Calculated properties

crystal, space group, case, theory, remark, electron affinity [eV]
Ga3AlPSb3 (11-20), "P3m1, No. 156", 6.3 Å thick, GGA-PBEsol, -, 4.60
Sr3V2O8 (100), "C2, No. 5", 8.7 Å thick, BLYP, -, 2.16
BaMgF4 (010), "Cmc2_1, No. 36", 14.6 Å thick, BEEF-vdW, -, 1.80
Li2Ba2SbBi (11-20), "P-6m2, No. 187", 9.8 Å thick, HSE, -, 2.28
AgBSe2, -, "(110) film, about 8 Å thick (on the ordered crystal's own axes), with Te for the outermost Se", sX-LDA, -, 3.92
CsZnBr3 (001), "C2/m, No. 12", 5.8 Å thick, GAM, -, 2.27
LiCNS (010), "Pnma, No. 62", 7.3 Å thick, N12-SX, "doubtful: the cells may differ in a second way, such as a distortion that only some of them made, so their differences needn't come from the stated change", 1.53
In3GaAlSb5, Imm2, "(100) surface, 9.0 Å film", GGA-PBEsol, -, 4.03
ScSeS, P-1, "(010) surface, 9.6 Å film", GGA-PBEsol, -, 4.21
Tl2PtCl4Br2 (101), "I4/mmm, No. 139", 22.8 Å thick, r²SCAN, -, 5.32
SnZnGe2O6 (001), "C2/c, No. 15", 10.6 Å thick, GGA-PBEsol, -, 3.46
Mg3BN3 (110), "P4/mmm, No. 123", 6.5 Å thick, HSE, -, 2.81
SrMg2P2 (11-20), "P-3m1, No. 164", 6.4 Å thick, HSE, -, 2.94
MgSb2F8, "C2/m, No. 12", "freestanding sheet, number of layers: 2", rVV10, -, 2.21
BaMgAsH, P4/nmm, "(100) surface, 11.0 Å film", GGA-PBEsol, -, 2.44
alpha-cristobalite GeO2, P41212, "(101) surface, 8.2 Å film", optB86b-vdW, -, 5.18